compound & symmetry & method & ΔE_f [eV/atom] \\
\hline
BeHg2ZnTe4 & R3m & MACE-MPA-0 (machine-learned potential) & -0.2 \\
Mg3HgSe4 & Pmm2, No. 25 & SevenNet-l3i5 (machine-learned potential) & -1.0 \\